Computed values

1. hexagonal AgBiCd (P6₃mc): EV93 DOS near E_F (about ±0.2 eV) 0.375 states/eV per atom
2. hexagonal AlN₂V₄Zn (P6̄m2): r²SCAN DOS near E_F (about ±0.2 eV) 0.609 states/eV per atom
3. TaW (P21/m): HSE DOS near E_F (about ±0.2 eV) 0.658 states/eV per atom, average electron speed at the Fermi level 5.856 10⁵ m/s
4. orthorhombic LiZr₃ (Pmmn): GGA-PBEsol DOS near E_F (about ±0.2 eV) 1.048 states/eV per atom, Voigt–Reuss–Hill shear modulus 28.52 GPa, E_VRH 75.75 GPa, Hill-averaged Poisson ratio 0.328, aggregate compressional wave velocity V_P 4.443 km/s, aggregate shear-wave velocity V_S 2.248 km/s
5. Ta2W3Mo4 (P-3m1): r²SCAN (remark: doubtful) DOS near E_F (about ±0.2 eV) 0.361 states/eV per atom
6. NbMo4Si (Amm2), +2% uniaxial strain along [001]: WC DOS near E_F (about ±0.2 eV) 0.828 states/eV per atom
7. LiO8 (Cm), +3% shear strain between [010] and [100]: r²SCAN DOS near E_F (about ±0.2 eV) 0.282 states/eV per atom, E_strain 0.746 meV per atom, τ 0.914 GPa
8. ZrPd5As (P4/mmm): OFR2 DOS near E_F (about ±0.2 eV) 0.364 states/eV per atom